MS2 run on ScRu₃C (space group Pm3̄m, no. 221) (remark: doubtful) finished: density of states within about 0.4 eV of the Fermi level = 0.519 states/eV per atom
PBE run on PtRuNi₂Si₂Ge₂ (space group P1, no. 1), m/n superlattice, m = 2, n = 2 finished: mean distance from Ge to its 8 nearest neighbours = 2.609 Å
LDA run on GeBi₂Te₄, atomically thin sheet, 2L, θ = 180°, Te aligned over a deeper Te atom (remark: doubtful) finished: electron affinity = 4.47 eV
PBE+D3(BJ) run on MoSSe, atomically thin sheet (remark: doubtful) finished: electron affinity = 3.56 eV
PBE+D3(BJ) run on MoSe₂, atomically thin sheet, parallel bilayer, Se-on-Se stacking finished: calculated smallest direct gap = 1.524 eV
r2SCAN+rVV10 run on Mo₂S₂TeSe (space group R3m, no. 160), m/n superlattice, m = 1, n = 1 finished: bulk modulus = 53 GPa
SevenNet-l3i5 (machine-learned potential) run on Rb₂Au₆P₂IBr (space group P3m1, no. 156), m/n superlattice, m = 2, n = 2 finished: volume = 33.2 Å³/atom
PBE run on Cd₃ZnS₂Te₂ (space group Pm, no. 6) finished: formation energy = -0.52 eV/atom
PET-OMat-S (machine-learned potential) run on SrMgZnN₂ (space group P2/m, no. 10), m/n superlattice, m = 1, n = 1 finished: formation energy = -0.55 eV/atom
MS2 run on ZrTaGe₂ (space group Pmmm, no. 47) (remark: doubtful: it includes the strain energy of another functional's geometry) finished: formation energy = -0.38 eV/atom
Stillinger-Weber (force field) run on Zn₂Cd₂S₂TeSe (space group Fmm2, no. 42), m/n superlattice, m = 1, n = 1 finished: elastic Debye temperature = 286.0 K
r2SCAN run on Si3Sn (space group P3m1) finished: volume = 23.5 Å³/atom
LDA run on Al₂SeS, atomically thin sheet, untwisted bilayer, Se facing a hollow of the other layer (remark: doubtful) finished: electron affinity = 4.10 eV
PBEsol run on TiSeTe (space group P3m1, no. 156) finished: density of states within about 0.4 eV of the Fermi level = 0.443 states/eV per atom
PBEsol run on HgZnSiSe₂S₂ (space group C2, no. 5), m/n superlattice, m = 1, n = 1 finished: mean distance from Se to its 3 nearest neighbours = 2.460 Å, mean distance from S to its 3 nearest neighbours = 2.367 Å
PBE run on rock-salt HfC (space group Fm-3m) finished: density of states within about 0.4 eV of the Fermi level = 0.150 states/eV per atom